Calculations on ordered Hf₁.₅Zr₀.₅Au₃In₃ (I-42m) with r2SCAN yield a DOS within ~0.4 eV of E_F of 0.558 states/eV per atom and an excess enthalpy over a mechanical mixture of P-4m2 Zr₂Au₃In₃ and P-4m2 Hf₂Au₃In₃ of 5.890 meV atom⁻¹.

Calculations on neutral C at an interstitial site in Cu (27 atoms/cell) with r2SCAN yield a DOS within ~0.4 eV of E_F of 0.304 states/eV per atom.

Calculations on Al₂C₄Ta₃Ti₃ (P-3m1) with PBE yield a DOS within ~0.4 eV of E_F of 0.292 states/eV per atom.

With LDA, we obtain for substitutional Li on the Mg site in half-Heusler CuMgSn (1-in-8 replacement) a DOS within ~0.4 eV of E_F of 0.343 states/eV per atom.

Calculations on ordered SnMoSe₃.₅S₀.₅ (Pm) with LDA yield a DOS within ~0.4 eV of E_F of 0.408 states/eV per atom.

Calculations on P substituting for N in rock-salt TiN (Fm-3m) (1 in 16) with rSCAN yield a DOS within ~0.4 eV of E_F of 0.416 states/eV per atom.

Calculations on substitutional P on the C site (site 4 of 6) in C₆NbSi₅ (P3m1) (1-in-24 replacement) with PBEsol yield a DOS within ~0.4 eV of E_F of 0.219 states/eV per atom.

With PBE, we obtain for a neutral Na monovacancy (site 3 of 3) in α-IrNa₂O₃ (36 atoms/cell) a DOS within ~0.4 eV of E_F of 0.448 states/eV per atom, a spin polarization P close to the Fermi level of -37.79 %, a total spin moment per cell of 6.868 Bohr magnetons and a largest on-site spin moment of 0.733 Bohr magnetons.